First-principles data

amorphous Al2O3 with 7.2 F per nm², surface F atom (bonded to Al, and to Al of the adsorbate; 0.4 Å above the adsorbate-free surface's top heavy atom) beside intact adsorbed AlCl3, coverage 0.90 per nm²
functional: r²SCAN+rVV10
remark: one small patch, and a learned potential made the glass; the surface is metastable, as it has a lower form; a bond of the surface opens
F–Al bond length: 1.77 Å
distance from surface F to the bonded Al atom of the adsorbate: 1.80 Å

F-covered AlN(0001) (3 F per 4 topmost Al), surface F atom (bonded to Al, and to Al of the adsorbate; level with the adsorbate-free surface's top heavy atom; one of 2 alike) beside reacted AlCl3 (split into AlCl2 (on Al and F) and Cl (on Al)), θ = 1.00 nm⁻²
functional: r²SCAN+rVV10
remark: the slab has an unscreened polarization field; other products may be lower
F–Al bond length: 1.79 Å
distance from surface F to the bonded Al atom of the adsorbate: 1.75 Å